Calculated properties

Formula; Case; Method; Remark; Result
H impurity in the Σ17 (410)/[001] symmetrical tilt grain boundary of fcc Cu; areal solute density 1/0.79 nm⁻²; PBEsol; only its sign in r2SCAN was checked against measurements; change in ideal work of separation per segregant atom, Rice-Wang thermodynamic model, segregant remaining at its as-fractured site (negative if embrittling) -0.35 eV
Mo(Ge) Σ3 (111)/[11̄0] symmetric tilt grain boundary, bcc Mo host with Ge at the boundary; areal solute density 1/0.69 nm⁻²; r2SCAN; only its sign was checked against measurements; "change in ideal work of separation per segregant atom, Rice-Wang thermodynamic model, segregant at its most favourable site on either fracture surface (negative if embrittling) -0.95 eV; change in work of separation per area, solute in the most favourable surface site on either side of the fracture -0.22 J/m²"